Ba2PdAuP2 in P-6m2, hexagonal by HSE (remark: doubtful: the average over energy may be far from the value at the Fermi level itself, and can even change the other way) -> density of states within about 0.2 eV of the Fermi level 0.171 states/eV per atom
La2Mn2O3S2 in I4/mmm, tetragonal by PBEsol+SOC -> net magnetic moment 0.00 μB per atom